Simulation summary

Task: estimate the rev-vdW-DF2 result for cyclo[C(CH(CH2)2)CHCC(CH3)(O)CHCH](ads) + O(ads) → cyclo[C(CH(CH2)2)CCHC(CH3)(O)CCH](ads) + OH(ads) on Ru(10-15).
Answer: transition-state C–H bond length for the bond being broken 1.48 Å, H-O bond length in the transition state (forming bond) 1.22 Å, magnitude of the imaginary vibrational wavenumber at the saddle point, slab kept rigid 1522 cm-1, transition-state net Bader charge of the adsorbate -2.21 e and zero-point energy correction to the forward activation energy -0.14 eV